Calculated properties

double perovskite ReLiBa2O6
functional: DFT-PBE
remark: doubtful
Li-site bond length averaged over the 6 nearest neighbours: 2.204 angstrom